According to DFT-PBEsol, Bi1 Sb7 (space group No. 160) has a modulus of rigidity (Hill average) of 25.21 GPa, a polycrystalline Young's modulus (Hill) of 63.16 GPa, an ω_max(Γ) of the simulation cell of 143.1 cm^-1, an enthalpy of mixing ΔH_mix with respect to pure R-3m bismuth and R-3m antimony of 3.681 meV/atom, a Voigt-Reuss-Hill Poisson ratio ν_VRH of 0.253 and a polycrystalline longitudinal sound velocity of 3.259 km/s.

At the PET-OMat-S (machine-learned potential) level, YNiBi (space group P63/mmc) shows a modulus of rigidity (Hill average) of 21.72 GPa, a polycrystalline Young's modulus (Hill) of 59.52 GPa, a second-order elastic constant C11 of 124.3 GPa, a second-order elastic constant C12 of 104.2 GPa, a second-order elastic constant C13 of 52.01 GPa and a second-order elastic constant C33 of 78.02 GPa.

According to PET-OMAD-S (machine-learned potential), Sn1 Ti1 Zn2 (space group No. 123) has a modulus of rigidity (Hill average) of 60.05 GPa, a polycrystalline Young's modulus (Hill) of 150.5 GPa, a second-order elastic constant C11 of 182.8 GPa, a second-order elastic constant C12 of 73.22 GPa, a second-order elastic constant C13 of 59.68 GPa and a second-order elastic constant C33 of 166.9 GPa.

According to SevenNet-l3i5 (machine-learned potential), BaAu2Ga (space group R-3m) has a modulus of rigidity (Hill average) of 13.00 GPa, a polycrystalline Young's modulus (Hill) of 36.00 GPa, a second-order elastic constant C11 of 73.38 GPa, a second-order elastic constant C12 of 49.34 GPa, a second-order elastic constant C13 of 37.43 GPa and a second-order elastic constant C33 of 73.05 GPa.

At the SevenNet-l3i5 (machine-learned potential) level, Hg6 S5 Se1 (space group No. 12) shows a modulus of rigidity (Hill average) of 15.09 GPa, a polycrystalline Young's modulus (Hill) of 42.21 GPa, a Voigt-Reuss-Hill Poisson ratio ν_VRH of 0.399, a polycrystalline longitudinal sound velocity of 3.161 km/s, a transverse elastic wave velocity in the polycrystal of 1.295 km/s and a Debye temperature derived from elastic moduli of 155.3 K.

At the PET-OMat-S (machine-learned potential) level, Cu1 Ni2 Sn1 (space group No. 194) shows a modulus of rigidity (Hill average) of 26.12 GPa, a polycrystalline Young's modulus (Hill) of 73.53 GPa, a second-order elastic constant C11 of 200.8 GPa, a second-order elastic constant C12 of 145.4 GPa, a second-order elastic constant C13 of 66.07 GPa and a second-order elastic constant C33 of 236.7 GPa.

At the WC level, TiZnIn2 (space group P4/mmm) (remark: doubtful: differences from other cells or methods may come from unequal k-meshes, smearings or other settings) shows a modulus of rigidity (Hill average) of 58.23 GPa, a polycrystalline Young's modulus (Hill) of 145.8 GPa, a second-order elastic constant C11 of 173.7 GPa, a second-order elastic constant C12 of 62.23 GPa, a second-order elastic constant C13 of 61.15 GPa and a second-order elastic constant C33 of 166.1 GPa.

According to PET-OMat-S (machine-learned potential), Cd3 Mg1 Se7 Zn3 (space group No. 160) has a modulus of rigidity (Hill average) of 19.12 GPa, a polycrystalline Young's modulus (Hill) of 50.61 GPa, a second-order elastic constant C11 of 76.10 GPa, a second-order elastic constant C12 of 33.78 GPa, a second-order elastic constant C13 of 30.43 GPa and a second-order elastic constant C33 of 88.91 GPa.

At the DFT-PBEsol level, Ni2AuAl (space group P4/mmm) shows a modulus of rigidity (Hill average) of 89.28 GPa, a polycrystalline Young's modulus (Hill) of 232.1 GPa, a second-order elastic constant C11 of 281.7 GPa, a second-order elastic constant C12 of 130.4 GPa, a second-order elastic constant C13 of 162.6 GPa and a second-order elastic constant C33 of 266.6 GPa.

At the DFT-PBEsol level, calcium pyrovanadate (space group No. 12) shows a modulus of rigidity (Hill average) of 30.39 GPa, a polycrystalline Young's modulus (Hill) of 80.60 GPa, a Voigt-Reuss-Hill Poisson ratio ν_VRH of 0.326, a polycrystalline longitudinal sound velocity of 6.214 km/s and a transverse elastic wave velocity in the polycrystal of 3.156 km/s.

According to PET-MAD-S 1.6 (machine-learned potential), Hf1 Nb1 P1 (space group No. 189) has a modulus of rigidity (Hill average) of 92.26 GPa, a polycrystalline Young's modulus (Hill) of 233.9 GPa, a second-order elastic constant C11 of 291.1 GPa, a second-order elastic constant C12 of 126.5 GPa, a second-order elastic constant C13 of 103.1 GPa and a second-order elastic constant C33 of 266.6 GPa.

According to PET-MAD-S 1.6 (machine-learned potential), Cl2 Cs1 In1 (space group No. 166) has a modulus of rigidity (Hill average) of 6.21 GPa, a polycrystalline Young's modulus (Hill) of 16.61 GPa, a second-order elastic constant C11 of 24.52 GPa, a second-order elastic constant C12 of 11.56 GPa, a second-order elastic constant C13 of 14.75 GPa and a second-order elastic constant C33 of 21.91 GPa.

At the MACE-MPA-0 (machine-learned potential) level, Na1 O4 Se1 (space group No. 2) shows a modulus of rigidity (Hill average) of 14.02 GPa, a polycrystalline Young's modulus (Hill) of 36.03 GPa, a Voigt-Reuss-Hill Poisson ratio ν_VRH of 0.285, a polycrystalline longitudinal sound velocity of 3.921 km/s, a transverse elastic wave velocity in the polycrystal of 2.152 km/s and a Debye temperature derived from elastic moduli of 288.5 K.

At the MACE-MPA-0 (machine-learned potential) level, CaInAlTe4 (space group P4/nbm) shows a modulus of rigidity (Hill average) of 11.43 GPa, a polycrystalline Young's modulus (Hill) of 29.43 GPa, a second-order elastic constant C11 of 28.01 GPa, a second-order elastic constant C12 of 19.50 GPa, a second-order elastic constant C13 of 14.08 GPa and a second-order elastic constant C33 of 63.65 GPa.

At the PET-OMAD-S (machine-learned potential) level, ordered Ba0.5Sr0.5Si2 (space group No. 20) shows a modulus of rigidity (Hill average) of 32.99 GPa, a polycrystalline Young's modulus (Hill) of 82.63 GPa, an ω_max(Γ) of the simulation cell of 394.2 cm^-1, a mixing enthalpy with respect to P4332 BaSi2 and P4332 SrSi2 of -0.093 meV/atom, a Voigt-Reuss-Hill Poisson ratio ν_VRH of 0.252 and a polycrystalline longitudinal sound velocity of 5.037 km/s.

At the MACE-MPA-0 (machine-learned potential) level, In2ICl (space group C2/m) (remark: doubtful: it relaxed to a cell whose proportions differ from the given one's by over 8%) shows a modulus of rigidity (Hill average) of 3.43 GPa, a polycrystalline Young's modulus (Hill) of 8.76 GPa, an ω_max(Γ) of the simulation cell of 211.1 cm^-1, a Voigt-Reuss-Hill Poisson ratio ν_VRH of 0.276, a polycrystalline longitudinal sound velocity of 1.723 km/s and a transverse elastic wave velocity in the polycrystal of 0.959 km/s.

At the PET-OMat-S (machine-learned potential) level, Al2 As2 Ga1 P1 (space group No. 119) shows a modulus of rigidity (Hill average) of 41.40 GPa, a polycrystalline Young's modulus (Hill) of 103.6 GPa, a second-order elastic constant C11 of 133.2 GPa, a second-order elastic constant C12 of 25.74 GPa, a second-order elastic constant C13 of 49.95 GPa and a second-order elastic constant C33 of 106.3 GPa.

According to PET-OMat-S (machine-learned potential), C1 Hf3 N3 Ta1 (space group No. 156) has a modulus of rigidity (Hill average) of 143.7 GPa, a polycrystalline Young's modulus (Hill) of 362.2 GPa, a second-order elastic constant C11 of 477.9 GPa, a second-order elastic constant C12 of 141.5 GPa, a second-order elastic constant C13 of 129.9 GPa and a second-order elastic constant C33 of 510.4 GPa.

According to SevenNet-0 (machine-learned potential), Ga2 In1 Mg2 Ru1 (space group No. 12) has a modulus of rigidity (Hill average) of 18.38 GPa, a polycrystalline Young's modulus (Hill) of 50.45 GPa, an ω_max(Γ) of the simulation cell of 295.8 cm^-1, a Voigt-Reuss-Hill Poisson ratio ν_VRH of 0.373, a polycrystalline longitudinal sound velocity of 3.900 km/s and a transverse elastic wave velocity in the polycrystal of 1.758 km/s.

At the PET-MAD-S 1.6 (machine-learned potential) level, ordered Cs0.5Li0.5I (space group No. 129) shows a modulus of rigidity (Hill average) of 5.58 GPa, a polycrystalline Young's modulus (Hill) of 14.40 GPa, a second-order elastic constant C11 of 19.79 GPa, a second-order elastic constant C12 of 15.88 GPa, a second-order elastic constant C13 of 2.28 GPa and a second-order elastic constant C33 of 24.03 GPa.

At the PET-OMat-S (machine-learned potential) level, Ca1 Cu1 Ni1 P2 (space group No. 119) shows a modulus of rigidity (Hill average) of 62.58 GPa, a polycrystalline Young's modulus (Hill) of 157.0 GPa, a second-order elastic constant C11 of 194.9 GPa, a second-order elastic constant C12 of 42.31 GPa, a second-order elastic constant C13 of 73.16 GPa and a second-order elastic constant C33 of 195.7 GPa.

At the PET-MAD-S 1.6 (machine-learned potential) level, Bi1 La1 Na2 Te4 (space group No. 10) shows a modulus of rigidity (Hill average) of 17.30 GPa, a polycrystalline Young's modulus (Hill) of 43.91 GPa, a Voigt-Reuss-Hill Poisson ratio ν_VRH of 0.269, a polycrystalline longitudinal sound velocity of 3.136 km/s, a transverse elastic wave velocity in the polycrystal of 1.763 km/s and a Debye temperature derived from elastic moduli of 180.8 K.

At the rVV10 level, Li2ReBr4Cl2 (space group P-1) (remark: not the ground state) shows a modulus of rigidity (Hill average) of 9.97 GPa, a polycrystalline Young's modulus (Hill) of 25.44 GPa, an ω_max(Γ) of the simulation cell of 294.6 cm^-1, a largest local magnetic moment (spin contribution) of 2.013 μ_B, a mixing enthalpy with respect to R-3 Li2ReCl6 and R-3 Li2ReBr6 of 3.643 meV/atom and a Voigt-Reuss-Hill Poisson ratio ν_VRH of 0.275.

According to PET-MAD-S 1.6+D3(BJ) (machine-learned potential), Mg2Cd4ZnTe7 (space group R3m) has a modulus of rigidity (Hill average) of 13.43 GPa, a polycrystalline Young's modulus (Hill) of 36.25 GPa, a second-order elastic constant C11 of 61.81 GPa, a second-order elastic constant C12 of 30.36 GPa, a second-order elastic constant C13 of 27.41 GPa and a second-order elastic constant C33 of 67.49 GPa.